DFT results

Calculations on Ta2Ti2C3 (C2/m) (face: (3 1 -1), rich: C) with r²SCAN yield a γ_(31−1) (most stable termination, C-rich limit) of 2.16 J/m2 and a (31−1) work function (most stable termination, C-rich limit) of 3.89 eV.